Calculated properties

At the HSE06 level, Na₂BaSrB₂O₆ (Cm) ((100) in-plane biaxial strain of +2%) shows a length of lattice vector a of 9.272 Å, a unit-cell parameter b of 5.596 Å, a unit-cell parameter c of 6.284 Å, a crystallographic density Dx of 4.028 g cm⁻³, a mean NN distance of 1.756 Å and a minimum distance from Ba to its nearest neighbors of 2.711 Å.
According to HSE06, scheelite-type CaMoO₄ has a length of lattice vector a of 5.247 Å, a unit-cell parameter c of 11.46 Å, a crystallographic density Dx of 4.210 g cm⁻³, a mean NN distance of 1.881 Å, a minimum distance from Mo to its nearest neighbors of 1.765 Å and a longest center-to-vertex distance in the Mo coordination polyhedron of 1.765 Å. When it is measured, a = 5.226, c = 11.43 Å (scheelite, 298 K, X-ray diffraction) and the density is 4.23 g/cm³ (powellite, specific gravity of mineral).